Task: estimate the r²SCAN result for the 193Ir Mössbauer effect in Zr3Ir2Zn in Pmma, #51.
Answer: Ir quadrupole splitting -3.09 mm/s, electric field gradient Vzz at Ir -18.8 ×10²¹ V/m² and Ir-site field-gradient asymmetry parameter 0.66

Task: estimate the r²SCAN result for the 193Ir Mössbauer effect in La3IrPt2Sn3 in P-62m, #189.
Answer: Ir quadrupole splitting 0.58 mm/s, electric field gradient Vzz at Ir 3.77 ×10²¹ V/m² and Ir-site field-gradient asymmetry parameter 0.00

Q: What does r²SCAN give for the 193Ir Mössbauer effect in Tb5Ir4Ge10 in P4/mbm, #127?
A: The Ir quadrupole splitting is -1.54 mm/s, the electric field gradient Vzz at Ir is -8.84 ×10²¹ V/m² and the Ir-site field-gradient asymmetry parameter is 0.92.

Task: estimate the r²SCAN result for the 193Ir Mössbauer effect in La2CuIrO6 in C2/m, #12.
Answer: Ir quadrupole splitting -4.11 mm/s, electric field gradient Vzz at Ir -26.5 ×10²¹ V/m² and Ir-site field-gradient asymmetry parameter 0.15